Simulation summary

At the DFT (LDA) level, CsCl-type ZnRh shows a bulk modulus of 224 GPa.